Calculated properties

InGa2N2Sb (space group Imm2, No. 44), (001) in-plane biaxial strain of -2% / MACE-MPA-0 (machine-learned potential) / energy relative to the unstrained cell: 4.671 meV/atom / mean in-plane stress, positive in tension: -2.243 GPa
TaReS3Se (space group P3m1, No. 156) / DFT-HSE06 / largest spin moment on one atom: 0.549 μB
GeSi5 (space group P3m1), at 2 GPa / Tersoff (force field) (remark: without LO-TO splitting) / highest zone-center phonon: 540 cm⁻¹
LaAsP2 (space group C2/m, No. 12), (010) in-plane biaxial strain of +1.5% / DFT-PBEsol / longest distance from P to its first shell of neighbours: 2.420 Å / strain normal to the (010) plane: -1.234 %
AlB3P4 (space group P-43m, No. 215), +1.5% strain applied along the [111] axis / PET-MAD-S 1.6 (machine-learned potential) / volume: 13.9 Å³ per atom
ZrW3Si4 (space group Cmc21) / MACE-MPA-0 (machine-learned potential) / lowest optical phonon at the zone centre (negative if imaginary): -58.31 cm⁻¹
zinc-blende HgSe (space group F-43m) / DFT-PBE / longitudinal speed of sound in a polycrystal: 2.856 km/s / transverse speed of sound in a polycrystal: 1.351 km/s / elastic Debye temperature: 144.2 K; vs experiment: Debye temperature = 152 K (zinc blende, from elastic constants)
NaFeTaO4 (space group P4322, No. 95) / PBE+U / lattice constant a: 6.484 Å / lattice constant c: 8.475 Å